Calculated properties

Compound; Symmetry; System; Theory; Remark; Result
Rb2NaCrF6(110) surface; Fm-3m, no. 225; 5.9 Å thick film; HISS; -; computed electronic band gap 6.33 eV
Zn3SnSi2O9; C2, no. 5; -; mBJ; doubtful; harmonic mean of the directional hole effective masses 2.352 mₑ
ordered Hf0.5Zr0.5Zn2; -; slab cut parallel to the (100) plane, ~8 Å thick ({11-20} of the parent hexagonal lattice), outermost Zn replaced by Hg; r²SCAN; -; electron work function 4.90 eV
Pb3SnS4(010) surface; P21/m, no. 11; 4.1 Å thick film; r2SCAN+rVV10; -; surface formation energy 0.30 J/m2
TiNb2Ru3; P4/mmm, no. 123; tantalum-for-titanium substitution, sublattice concentration 1/4; HSE; -; electronic density of states near the Fermi level (within about 0.4 eV) 0.741 states/eV per atom
ordered Hf0.75Zr0.25S0.5Se1.5; Pm, no. 6; -; mTASK; doubtful; electron band mass 0.55 mₑ
Mg4Pt2Ag5Pd; Cm; -; GGA-PBEsol; -; E_form -0.35 eV/atom
MgZn2Al2(100) surface; I4/mmm, no. 139; 9.7 Å thick film; TM; doubtful: it includes the strain energy of another functional's geometry; surface formation energy 1.26 J/m2
Mn3Pt2Ni5(110) surface; Pmmm, no. 47; 6.3 Å thick film; LDA; doubtful: it includes the strain energy of another functional's geometry; surface formation energy 2.60 J/m2
MgSn2; C2/m; -; r²SCAN; -; electronic density of states near the Fermi level (within about 0.2 eV) 0.377 states/eV per atom
CsSnF3; Pnma, no. 62; neutral vacancy on the fluorine sublattice (site 2 of 3), 40-atom host supercell; PBE0-1/3; -; "computed electronic gap between occupied and empty levels 2.942 eV; M_tot per cell 1 Bohr magnetons; maximum spin magnetic moment on a single atom 0.104 Bohr magnetons"
ScCoGe(10-10) surface; P-62m, no. 189; 5.5 Å thick film; MACE-MPA-0 (machine-learned potential); -; surface formation energy 1.86 J/m2